α-cristobalite SiO2(101) with a single-silanol density of 4.9 nm⁻², band of the bend of OH bonded to Si (mixed with the motion of the slab's own bonds; one mode per cell) at the reacting site after the step O-SiMe3* + SiH2Cl2 → O-SiH2Cl* + SiMe3Cl (earlier: SiMe3(NMe2) binds at O-H and loses NMe2 as HNMe2), lateral cell size 1.6 nm² | GGA-PBEsol (remark: not checked against measurements; the product may have lower forms; less sure, as it couples to atoms that were held; rough, from few k-points) | I_IR per cell (in-plane, x + y): 290 km/mol